DFT results

La2Bi in I4/mmm, (112) surface / r2SCAN / work function Φ: 3.0 eV
thorium manganese phosphide (Th2Mn12P7) in P-6 / r2SCAN+rVV10 / largest local moment: 3.74 μB / magnetization: 0.00 T / magnitude of the spin polarization at the Fermi level: 0.00 % / ferromagnetic stabilization energy relative to the lowest competing magnetic order: -114 meV per magnetic atom